Formula & System & Functional & Remark & Out-of-plane polar cation-anion offset in cation plane 7 [Å] & Out-of-plane polar cation-anion offset in cation plane 8 [Å] \\
\hline
short-circuited ZrB$_2$/wz-Al$_{0.75}$Y$_{0.25}$N/ZrB$_2$ heterostructure (B-terminated electrodes, all layers (0001)-oriented) & 8 cation layers, ordered alloy with the minority cation in zigzag chains, AlB$_2$-structure ZrB$_2$ electrodes strained to the film's in-plane lattice, abrupt interfaces, single domain, layer 1 at the interface the polarization points away from & r2SCAN+rVV10 & not checked against measurements; the electrode is strained by up to 5.6% & 0.59 & 0.61 \\
(0001)-oriented wurtzite Al$_{0.67}$Sc$_{0.33}$N between short-circuited titanium-terminated TiN(111) electrodes & 8 cation planes thick, ordered alloy with zigzag chains of the rarer cation, rock-salt TiN strained to fit the film, single domain, with Mg in place of all the outermost cations at its top interface, polarized toward the top interface, planes counted from the interface that the polarization points away from & r2SCAN+rVV10 & not checked against measurements; the electrode is strained by up to 5.6%; an interface reacted & 0.57 & -1.37 \\